formula, symmetry, case, functional, remark, result, expt.
cubic MgZrIrNi, "F4̄3m, No. 216", -, AM05, -, calculated electronic band gap 0.0 eV, -
tetragonal PdPtAgIn, "I4/mmm, No. 139", -, DFT-LDA, -, density of states within about 0.2 eV of the Fermi energy 0.317 states/eV per atom, -
hexagonal Hf₂Se, "P6₃/mmc, No. 194", -, r²SCAN, -, e-ph resistivity at 300 K (I ∥ ab) 49.65 μΩ-cm; 300 K lattice-scattering resistivity along c 132.8 μΩ-cm; λe-ph 0.256; 300 K electron mean free path 5.591 nm, -
Y2LiSi2, P4/mbm, on the lattice of Y2IrSi2, GGA-PBEsol, -, e-ph resistivity at 300 K (I ∥ ab) 24.86 μΩ-cm; 300 K lattice-scattering resistivity along c 54.57 μΩ-cm; λe-ph 0.302; 300 K electron mean free path 6.719 nm, -
SrCaZnAs2, Cmc21, +0.8% biaxial strain in the (100) plane, PET-OMAD-S (machine-learned potential), without LO-TO splitting, top zone-centre optical mode 252 cm^-1, -
trigonal SnGe₇Si₄, "P3m1, No. 156", -, GGA-PBEsol, -, volume per atom 23 A^3/atom, -
KRbLaYTe3S, Pm, -, HISS, -, direction-averaged hole mass mh (harmonic mean) 0.475 m0; Hill shear modulus 17.55 GPa; modulus of elasticity (Hill average) 43.95 GPa; highest zone-center phonon frequency of the computed cell 214.8 cm^-1; ΔE_mix vs. P2/m KRbLaYTe₄ and P2/m KRbLaYS₄ 14.03 meV/atom; Poisson's ratio νH in the Hill approximation 0.252, -
K2AlF6, P-3m1, -, GGA-PBEsol, -, density of states within about 0.2 eV of the Fermi energy 1.420 states/eV per atom; Hill shear modulus 11.97 GPa; modulus of elasticity (Hill average) 31.61 GPa; elastic constant C11 51.67 GPa; elastic constant C12 23.83 GPa; elastic constant C13 19.50 GPa, -
tetragonal LiBaSF, "P4/nmm, No. 129", -, GGA-PBEsol, doubtful, direction-averaged hole mass mh (harmonic mean) 1.038 m0, -
Ag4HF3, Pm-3m, -, DFT-LDA, -, direction-averaged hole mass mh (harmonic mean) 0.456 m0, -
rock-salt ScN, "Fm3̄m, No. 225", +1.5% biaxial strain parallel to (110), r²SCAN, -, crystallographic density Dx 4.203 g/cm3; mean nearest-neighbour (NN) spacing 2.259 angstrom; shortest Sc–X distance (X in the first shell) 2.259 angstrom; distance from scandium to the furthest atom in its first coordination sphere 2.283 angstrom; out-of-plane strain normal to (110) -0.621 %, "unstrained ScN (cubic, Fm-3m): density 4.21 g/cm³ (theoretical (fully dense) density)"
monoclinic In₃Ga₃SSe₅, "Cm, No. 8", "+1.5% (001) biaxial strain, out-of-plane dimension fixed", rVV10, without LO-TO splitting, top zone-centre optical mode 287 cm^-1, -